{"compound": "cubic VMnCoGa", "space_group": "P-43m", "method": "r2SCAN+DMFT at 600 K with a fixed double counting, paramagnetic, with an assumed rate for phonons", "remark": "with mostly assumed scattering", "electrical resistivity at 600 K from dynamical mean-field theory [μΩ cm]": 209}
{"compound": "FeBi2", "space_group": "I4/mcm", "method": "r2SCAN+DMFT at 600 K with a fixed double counting, paramagnetic, with an assumed rate for phonons", "electrical resistivity at 600 K from dynamical mean-field theory [μΩ cm]": 121, "thermoelectric power calculated within DMFT at 600 K [μV K⁻¹]": -1.7}